ScF3 (100) facet at its site of sixfold coordination, reaction Sc* + 3 F* + Hacac(g) → Sc vacancy + ScF2(acac)(g) + HF(g) at a top Sc atom (originally bonded to 6 F), 1.62 nm² cell
functional: ωB97M-V//r2SCAN+rVV10
remark: r2SCAN+rVV10 missed its lab check on which materials etch; includes a rearrangement of the surface; the vacancy's form may be peculiar to r2SCAN+rVV10
overall ΔE per removed atom: 3.63 eV

LaCl3 in its bulk form in P63/m, etch reaction LaCl3(s) + 2 pyridine(g) → LaCl3(py)2(g) (py = pyridine)
functional: rev-vdW-DF2//r2SCAN+rVV10
remark: only r2SCAN+rVV10 has a lab check's verdict
overall ΔE per removed atom: 0.83 eV